First-principles data

ωB97M-V/SMD//B3LYP-D4 predicts that H3O⁺-promoted hydrolysis in water of the Ti-O bond in Ti(OH)3-OSi(OH)3, a cluster model of titanium silicate (3 extra explicit H2O, [etchant] = 1 M, hydrolysis pathway) (remark: this method missed its lab check; the metal has fewer neighbors than in many solids, so may react far more easily than its film; the metal may hold too few waters; ωB97M-V's barriers on metals are below measured ones; forms with a further bridge, which can be much lower, were left out) has a gas-phase electronic part of the Gibbs energy barrier at 25 °C of 132.2 kJ/mol, a continuum solvation part of the Gibbs energy barrier at 25 °C of -94.5 kJ/mol, a zero-point part of the Gibbs energy barrier at 25 °C of -5.2 kJ/mol, a thermal enthalpy part of the Gibbs energy barrier at 25 °C of -1.9 kJ/mol and an entropic (-TΔS) part of the Gibbs energy barrier at 25 °C of 3.1 kJ/mol. ωB97M-V/SMD//B3LYP-D4 predicts that HF-induced splitting of SiF3-NHCH3 (SiCN model cluster) at its Si–N bond under aqueous conditions (microsolvated by 3 extra waters, 1 mol/L etchant, associative route) (remark: this method missed its lab check; ωB97M-V's Si-N barriers are far below those from measured etch rates) has a gas-phase electronic part of the Gibbs energy barrier at 25 °C of 111.6 kJ/mol, a continuum solvation part of the Gibbs energy barrier at 25 °C of -26.9 kJ/mol, a zero-point part of the Gibbs energy barrier at 25 °C of -8.1 kJ/mol, a thermal enthalpy part of the Gibbs energy barrier at 25 °C of -1.5 kJ/mol and an entropic (-TΔS) part of the Gibbs energy barrier at 25 °C of 2.9 kJ/mol. ωB97M-V/SMD//B3LYP-D4 gives the attack of F⁻(aq) that cleaves the Ge–O linkage in GeF3–OSi(OH)3 (a molecular model of germanium silicate) (microsolvated by 3 extra waters, 1 mol/L etchant, associative route) (remark: this method missed its lab check) a gas-phase electronic part of the Gibbs energy barrier at 25 °C of -8.5 kJ/mol, a continuum solvation part of the Gibbs energy barrier at 25 °C of 51.8 kJ/mol, a zero-point part of the Gibbs energy barrier at 25 °C of -3.8 kJ/mol, a thermal enthalpy part of the Gibbs energy barrier at 25 °C of 0.3 kJ/mol and an entropic (-TΔS) part of the Gibbs energy barrier at 25 °C of -1.8 kJ/mol. ωB97M-V/SMD//B3LYP-D4 predicts that HF2⁻-induced splitting of Si(OH)2F-OSiH3 (SiO2 model cluster) at its Si–O bond under aqueous conditions (microsolvated by 2 extra waters, 1 mol/L etchant, associative route) (remark: this method missed its lab check; rough, as its top isn't a saddle) has a gas-phase electronic part of the Gibbs energy barrier at 25 °C of -89.9 kJ/mol, a continuum solvation part of the Gibbs energy barrier at 25 °C of 50.0 kJ/mol, a zero-point part of the Gibbs energy barrier at 25 °C of 14.7 kJ/mol, a thermal enthalpy part of the Gibbs energy barrier at 25 °C of -2.6 kJ/mol and an entropic (-TΔS) part of the Gibbs energy barrier at 25 °C of 56.6 kJ/mol.